compound & symmetry & case & method & remark & result \\
\hline
intermediate of the gas-phase protolysis Ru(Me-amd)2(CO)2 + HI → Ru(Me-amd)I(CO)2 + HMe-amd & - & singlet, whose only reacting bonds are the old Ru-N and the new H-N; HMe-amd: N,N'-dimethylacetamidine, Me-amd: N,N'-dimethylacetamidinate & ωB97M-V//ωB97X-D3(BJ) & not checked against measurements & enthalpy at 298 K with respect to the infinitely separated reactants -68.9 kJ/mol \\
polar orthorhombic (Pca21) HfO2 with Sr on 3.12% of the cation sites and Nb on 6.25% of the cation sites & - & stress-free, one quasi-random Hf29Nb2SrO64 cell, uniform polarization reversal through the tetragonal structure & HSE06 on r2SCAN+rVV10 geometries & not checked against measurements & polarization switching barrier 59.2 meV per formula unit \\
amorphous gallium-zinc oxide (1:5 Ga:Zn) & - & Zn atom (bonded to 4 O; 3.28 Å from the defect) at interstitial H (charge +1; as a hydroxyl; nearest metals Zn at 2.3 Å, Zn at 2.4 Å, Zn at 2.4 Å, Ga at 2.6 Å and Zn at 3.1 Å) & HSE06 on r2SCAN geometries & such values missed their lab check; a learned potential made the glass; includes a lasting rearrangement of the glass & nuclear quadrupole coupling constant C_Q of ⁶⁷Zn -6.1 MHz \\
ScF$_{3}$(100) (6-fold coordinated site) & - & reaction ScBr3* → Sc vacancy + ScBr3(g) at a top Sc atom (originally bonded to 6 F), 1.62 nm² cell & rev-vdW-DF2//r2SCAN+rVV10 & not checked against measurements; a state may be metastable; includes a rearrangement of the surface; the vacancy's form may be peculiar to r2SCAN+rVV10 & energy to desorb the etch product 3.72 eV \\
AlH$_{2}$(CH$_{3}$) adsorbate on D0₂₃-type ZrAl$_{3}$(110), Al termination & - & - & RPBE//rev-vdW-DF2 & the same calculation in rev-vdW-DF2 missed its lab check & surface binding energy of the adsorbate, E$_{b}$ (negative if bound) -1.76 eV; energy of formation from Al(s), CH$_{4}$(g) and H$_{2}$(g) -0.21 eV \\
ZrSi2 & Cmcm & Cl on Si's site near Si on Zr's site & PBEsol + defect scattering theory & not checked against measurements; less reliable, as a host atom has left its site; another form has nearly the same energy & Δρ$_{0}$,avg/c in the dilute limit 103 μΩ cm per at.% \\
the gas-phase protolysis TaCl2F3 + HCl → TaCl3F2 + HF & - & - & transition-state theory with Eckart tunneling on r2SCAN-D4//ωB97X-D3(BJ) & the same calculation in ωB97M-V missed its lab check on rates & log₁₀[k$_{∞}$(100 °C)/(cm³ molec⁻¹ s⁻¹)] -15.5; log₁₀[k$_{∞}$(200 °C)/(cm³ molec⁻¹ s⁻¹)] -15.0; log₁₀[k$_{∞}$(300 °C)/(cm³ molec⁻¹ s⁻¹)] -14.7; log₁₀[k$_{∞}$(400 °C)/(cm³ molec⁻¹ s⁻¹)] -14.5 \\
amorphous indium gallium zinc oxide with an atomic ratio of In:Ga:Zn = 1:1:4 & - & Zn atom (bonded to 4 O; 3.44 Å from the defect) at interstitial H (charge -1; as a hydroxyl; nearest metals Zn at 2.5 Å, In at 2.6 Å, Zn at 2.9 Å, In at 2.9 Å and Zn at 3.4 Å) & r²SCAN & not checked against measurements; a learned potential made the glass; metals trap two of the electrons, and in HSE06 such forms are almost never as stable as charge +1; includes a lasting rearrangement of the glass; without the cell's charged background, about 0.2 eV higher per unit of positive charge; with the core hole its sign may differ & Zn 1s binding energy shift without final-state effects, relative to the Zn average in the defect-free film -0.48 eV; Zn 1s binding energy shift in the initial-state approximation, relative to the same atom without the defect -0.12 eV \\
amorphous Ga-Zn oxide (Ga:Zn = 1:2) & - & O atom (bonded to 4 Zn; 3.39 Å from the defect) at an O vacancy holding one H (charge -1; as H on metal; the missing O was bonded to 4 Zn; nearest metals Zn at 1.7 Å, Zn at 2.0 Å, Zn at 2.3 Å, Zn at 2.7 Å and Zn at 3.3 Å) & r²SCAN & such values missed their lab check; a learned potential made the glass; it may ionize in a larger cell; metals trap two of the electrons, and in HSE06 such forms are almost never as stable as charge +1; includes a lasting rearrangement of the glass & ¹⁷O C_Q -2.52 MHz; asymmetry parameter η of the electric field gradient tensor 0.55 \\
dititanium nitride & P4$_{2}$/mnm, No. 136 & (101) cleavage, anti-rutile-type structure, cut between atomic planes 1.05 Å apart, with Ti outermost on both sides & r²SCAN & r2SCAN probably overstates the clean faces' magnetism & rigid decohesion energy at an opening of 0.15 Å 0.186 J/m2; rigid decohesion energy at an opening of 0.3 Å 0.616 J/m2; rigid decohesion energy at an opening of 0.45 Å 1.161 J/m2; rigid decohesion energy at an opening of 0.53 Å 1.467 J/m2; rigid decohesion energy at an opening of 0.6 Å 1.736 J/m2; rigid decohesion energy at an opening of 0.8 Å 2.468 J/m2 \\
YF3(010) with one added YF3 unit & - & added Y atom (originally bonded to 6 F) carrying 2 Cl (the surface has 2 F fewer), 1.66 nm² cell & r2SCAN+rVV10 & - & net Bader charge on the Y atom 2.29 e; total Bader charge on the ligands -1.47 e; outward displacement of the Y atom 0.08 Å; shortest Y-surface bond distance, d$_{min}$ 2.10 Å; CN of Y to the surface (remaining bonds, excluding ligands) 4 \\
amorphous indium-zinc oxide (1:5 In:Zn) & - & Zn atom (neighbours O at 1.88, 1.93, 2.04 and 2.09 Å; nearest metal Zn at 2.81 Å), defect-free, quenched sample 5 & HSE06 ΔSCF on r2SCAN geometries & not checked against measurements; a learned potential made the glass & Zn 2p binding energy relative to the average for zinc in the defect-free film 0.25 eV \\
amorphous indium-gallium oxide (2:1 In:Ga) & - & In atom (bonded to 5 O; 3.65 Å from the defect) at an O vacancy holding two H (charge +2; as one H on metal and a hydroxyl; the missing O was bonded to 2 In and 1 Ga; nearest metals Ga at 1.9 Å, In at 2.2 Å, In at 2.2 Å, In at 3.4 Å and In at 3.7 Å) & r²SCAN & not checked against measurements; a learned potential made the glass; without the cell's charged background, about 0.2 eV higher per unit of positive charge; with the core hole its sign may differ & In 1s binding energy shift without final-state effects, relative to the In average in the defect-free film 0.12 eV; In 1s binding energy shift in the initial-state approximation, relative to the same atom without the defect 0.04 eV \\
zinc-blende InP & F-43m & S on P's site next to a vacancy of In, charge 0, spin 1, about Cs symmetry, nucleus: In with 4 P at 2.54 to 2.57 Å, 2.56 Å from the atom with the most spin, mean of 2 alike & r2SCAN on HSE06 geometries & the ground state is unsure & Voronoi spin population of the atom 0.001 electrons \\
Ge dangling bond with mixed back-bonding (two Si, one Ge) near SiO$_{2}$-covered relaxed Si$_{0.5}$Ge$_{0.5}$(001) & - & 0.5 Å into the Si0.5Ge0.5 from interface 2, total charge 0, reaction: Ge-H + HCl → Ge-Cl + H2 & RPBE + transition-state theory with a kT/h prefactor & one path at one site in one model; not checked against measurements & log10 of the reverse-reaction rate per second with zero-point vibrational energy correction, 125 °C 0.0; log10 of the reverse-reaction rate per second with zero-point vibrational energy correction, 400 °C 5.5 \\
Zr(OH)$_{3}$-OZr(OH)$_{3}$ + HF$_{2}$⁻ + NH$_{4}$⁺ reaction (aqueous, Zr-O cleavage, ZrO$_{2}$ cluster model) & - & 3 further explicit waters, etchant at 1 mol/L, its parts already together, a path on which the metal first binds the new group & LC-ωPBE-D3(BJ)/SMD//B3LYP-D4 & this method missed its lab check; the metal has fewer neighbors than in many solids, so may react far more easily than its film; the metal may hold too few waters; ωB97M-V's barriers on metals are below measured ones; forms with a further bridge, which can be much lower, were left out & maximum Gibbs energy rise from the reactants or any minimum to a later transition state at 25 °C 47.5 kJ/mol; log10 of the Eyring rate constant per bond (s⁻¹) at 25 °C and 1 M preassociated etchant 4.5 \\
OH-terminated m-HfO$_{2}$($\bar{1}$11) (terminal OH: 2.3 nm⁻², bridging OH: 2.3 nm⁻²) & - & surface Hf atom (bonded to 6 O, and to Cl of the adsorbate; 1.8 Å below the adsorbate-free surface's top heavy atom) beside the adsorbed product of the step O-H* + VOCl3 → O-VOCl2* + HCl, coverage 0.76 per nm² & PBEsol ΔSCF on r2SCAN+rVV10 geometries & its lab check passed, but had no case like this; its calibration, in a metal, may not carry over; the product may have lower forms; less sure for a transition metal in a compound & E$_{B}$(Hf 4f7/2) (adsorbate-free surface E$_{vac}$ = 0, calibrated to one experimental line) 21.04 eV \\
Pbcn-Hf$_{0.5}$Zr$_{0.5}$O$_{2}$ containing 3.12 at.% Y (cation basis) and 1.56 at.% F (anion basis) & - & stress-free, one quasi-random Zr16Hf15YO63F cell & r²SCAN & not checked against measurements & total energy difference with respect to the polar Pca2_1 polymorph 53.1 meV per formula unit \\
sinoite (disilicon dinitride oxide) & - & Bi$_\text{Si}$ defect, charge 0, spin 1/2, about C1 symmetry, nucleus: O with 1 Si at 1.63 Å and 1 Bi at 2.10 Å, with the most spin & HSE & - & smallest-magnitude principal value of the ¹⁷O hyperfine tensor -35.2 MHz; intermediate-magnitude principal value of the ¹⁷O hyperfine tensor -35.7 MHz; principal component of A(¹⁷O) with the largest absolute value -193 MHz; core-polarisation term of the isotropic ¹⁷O HFCC 44.4 MHz \\
m-zirconia & - & Ni$_\text{Zr}$ defect, net spin 1 μB at charge -1 and 2 μB at charge -2 & DD-r2SCAN & the host also self-traps holes; from an extrapolated curve; such barriers missed their lab check, and real ones can be far lower & hole capture barrier E$_{b}$ (classical, CCD, initial charge state q = -2) 0.11 eV \\
SiO$_{2}$/4H-SiC(11$\bar{2}$0) & - & C atom (bonded to 1 C at 1.51 Å and 3 Si at 1.96 to 1.99 Å; 1.6 Å from the defect's centre; 5.5 Å into the 4H-SiC from the interface) at a Si vacancy (charge +2; 6.8 Å into the 4H-SiC from the interface) in a stack & HSE & one small model of the interface; atoms move off their sites & IAO partial charge on C in the ground state -0.71 e \\
wz-BeO & - & stress-free, uniform polarization reversal through the layered hexagonal structure & GGA-PBEsol & the same calculation in r2SCAN+rVV10 missed its lab check; the saddle didn't fully converge; real films switch at far lower fields & forward-switching intrinsic E$_{c}$, from the steepest gradient of the energy–polarization path 52.2 MV/cm; intrinsic switching field from the maximum slope of the energy path, backward 51.2 MV/cm \\
an O vacancy with added H near the interface of orthorhombic Hf0.5Zr0.5O2(100) on amorphous Al2O3 & - & 0.0 Å into the amorphous Al2O3 from interface 1 & HISS & one site in one model; a lower structure may be missing; the passivant doesn't stay bonded at the defect; its depth differs with its charge; not checked against measurements & passivation energy ΔE$_{pass}$ relative to gas-phase H$_{2}$ (negative = exothermic), E$_{F}$ at midgap of orthorhombic Hf$_{0.5}$Zr$_{0.5}$O$_{2}$ -0.99 eV \\
α-cristobalite SiO2(101) with 4.9 single silanols per nm² & - & band of the O-H stretch of OH bonded to Si (one mode per cell) at the reacting site after the step O-HfBr3* + H → O-HfBr2* + HBr (earlier: HfBr4 binds at O-H and loses Br as HBr), 1.6 nm² cell & r2SCAN+rVV10 & not checked against measurements; the product may have lower forms & IR intensity per cell from the dynamic dipole normal to the surface 45 km/mol \\
La on W's site in amorphous W64B20N16 & - & mean over sites & r²SCAN & a learned potential made the glass & La Bader charge 1.26 e; QTAIM atomic volume of La 17.5 Å³; μ(La) 0 μ_B; distance between La and the closest atom 2.34 Å \\
the reaction SiI2OH* → SiIOH* + I* on Si-terminated hexagonal MoSi2(10-11) & - & - & harmonic transition-state theory on RPBE//rev-vdW-DF2 & the surface itself rearranges; the barrier may be too low, as DFT didn't follow the whole path & log10 of the reverse rate constant in s⁻¹ at 300 °C, per site at unit coverages 7.5 \\
the reaction AlH(CH3)Cl* → AlH(CH3)* + Cl* on Al-terminated Ni2Al3(10-11) & - & - & rev-vdW-DF2 & this method puts whole depositions too far uphill & reaction energy relative to isolated adsorbed species, without coadsorbate interactions -0.08 eV \\
zinc-blende ZnTe & - & H$_\text{Te}$ defect, charge +1, H relaxed off the site, like an interstitial beside a vacancy, no free-carrier scattering, 1e20 defects/cm³ & PBEsol (partly with r2SCAN force constants) + T-matrix and Boltzmann transport & the same calculation in r2SCAN missed its lab check on dopants that give free carriers; the defect's scattering is probably a little low & mean inverse phonon lifetime at 0.5 THz from defect-induced force-constant changes alone 0.85 ns⁻¹; mean inverse phonon lifetime at 1 THz from defect-induced force-constant changes alone 84 ns⁻¹; mean inverse phonon lifetime at 1.5 THz from defect-induced force-constant changes alone 69 ns⁻¹; mean inverse phonon lifetime at 2 THz from defect-induced force-constant changes alone 72 ns⁻¹ \\
cubic Y2O3 & Ia-3 & interstitial Mn, in the lowest form on its migration path & GGA-PBEsol & depends on the cell's size; a rival form or path lies close; the supercell may bias an open shell's anisotropy; not checked against measurements & lowest eigenvalue of the elastic dipole tensor in charge state +3, with the Fermi level at the VBM (positive for lattice expansion) 7.4 eV; intermediate principal value of the force dipole tensor (elastic dipole, positive for dilation of the crystal) in the +3 charge state, E$_{F}$ at the valence band top 14.1 eV; elastic dipole tensor, max. principal value (q = +3, E$_{F}$ at VBM, > 0 for expansion) 15.7 eV \\
Ge$_{4}$Se$_{3}$S & P$\bar{1}$, No. 2 & Zn$_\text{i}$ defect, an ordered alloy, in the growth that favours it most, with chemical potentials relative to the elements of -1.35 eV for Zn & r2SCAN+rVV10 with HSE06 band edges & a lower state may be missing; not checked against measurements & defect formation energy at the valence band maximum (q = +2) 0.81 eV; defect formation energy at the valence band maximum (q = +1) 1.59 eV; defect formation energy at the valence band maximum (q = 0) 2.23 eV; formation energy (E$_{F}$ = E$_{g}$/2) 2.23 eV \\
bixbyite indium oxide & - & Be$_\text{In}$ defect, charge 0, spin 1/2, on the In site with 6 O at a mean 2.19 Å, about C1 symmetry, nucleus: In with 6 O at 2.09 to 2.21 Å, 2.18 Å from the atom with the most spin & PBEsol on HSE06 geometries & a lower, rearranged state exists; the isotropic part lacks core polarization & ¹¹⁵In isotropic hyperfine constant -119 MHz; anisotropic ¹¹⁵In hyperfine interaction constant b (A∥ = a + 2b) -2.55 MHz \\
gaseous Co(NH2)(iPr-amd) & - & name: amido(N,N'-diisopropylacetamidinato)cobalt & binary-encounter-Bethe (BEB) theory on Hartree-Fock orbitals with an ωB97M-V threshold & not checked against measurements; its ionization threshold is unsure & total electron-impact ionization cross section at 50 eV 26.7 Å²; total electron-impact ionization cross section at 70 eV 28.9 Å²; total electron-impact ionization cross section at 100 eV 28.8 Å²; total electron-impact ionization cross section at 200 eV 23.7 Å²; total electron-impact ionization cross section at 500 eV 14.4 Å²; total electron-impact ionization cross section at 1000 eV 8.85 Å² \\